rhodium aluminide (RhAl) [#221], Cu solute, rich limits from the elemental reference phases or the onset of spontaneous vacancy formation, neglecting secondary compound phases / PBEsol on r2SCAN geometries (remark: the same calculation in r2SCAN missed its lab check; this route is in doubt) / equilibrium activation energy Q for diffusion via Rh vacancies in the Rh-rich limit, measured from its lowest-energy site 8.12 eV / equilibrium activation energy for diffusion by the Rh vacancy mechanism, relative to its most stable site (Al-rich limit) 3.39 eV